First-principles data

Within DFT-r2SCAN, hexagonal PdEuP (P6_3/mmc) is found to have a logarithmic derivative of the magnetic moment with respect to volume of 0.08 and a bulk modulus under hydrostatic loading of 84.8 GPa.
Within DFT-r2SCAN, cubic InNiCoZr (F-43m) is found to have a logarithmic derivative of the magnetic moment with respect to volume of 0.80 and a bulk modulus under hydrostatic loading of 145 GPa.
Within DFT-r2SCAN, tetragonal Mg2Ba3 (P4/mmm) is found to have a logarithmic derivative of the magnetic moment with respect to volume of 0.99 and a bulk modulus under hydrostatic loading of 13.3 GPa.
orthorhombic PtCoTi (Cmcm) was studied in DFT-r2SCAN, where its logarithmic derivative of the magnetic moment with respect to volume equals 3.62 and its bulk modulus under hydrostatic loading equals 189 GPa.
Within r2SCAN+U, Sr3NiIr2O9 (P-3m1) is found to have a logarithmic derivative of the magnetic moment with respect to volume of 0.02 and a bulk modulus under hydrostatic loading of 167 GPa.
Within DFT-r2SCAN, tetragonal AuHfSc (P4mm) is found to have a logarithmic derivative of the magnetic moment with respect to volume of -0.01 and a bulk modulus under hydrostatic loading of 108 GPa.
Within DFT-r2SCAN, tetragonal Ga2Rh4NiMg (P4/mmm) is found to have a logarithmic derivative of the magnetic moment with respect to volume of 0.85 and a bulk modulus under hydrostatic loading of 195 GPa.
Within DFT-r2SCAN, monoclinic RuTiSrO6 (P2) is found to have a logarithmic derivative of the magnetic moment with respect to volume of 0.15 and a bulk modulus under hydrostatic loading of 88.8 GPa.
trigonal V10Si6N (P-31m) was studied in DFT-r2SCAN, where its logarithmic derivative of the magnetic moment with respect to volume equals 6.38 and its bulk modulus under hydrostatic loading equals 213 GPa.
Within DFT-r2SCAN, tetragonal CoCrV2 (P4/mmm) is found to have a logarithmic derivative of the magnetic moment with respect to volume of 7.56 and a bulk modulus under hydrostatic loading of 178 GPa.
Within DFT-r2SCAN, orthorhombic Al2Au6Cr (Fmmm) is found to have a logarithmic derivative of the magnetic moment with respect to volume of 0.47 and a bulk modulus under hydrostatic loading of 140 GPa.
Zr4Co7Ga6 (Im-3m) was studied in DFT-r2SCAN, where its logarithmic derivative of the magnetic moment with respect to volume equals 2.13 and its bulk modulus under hydrostatic loading equals 137 GPa.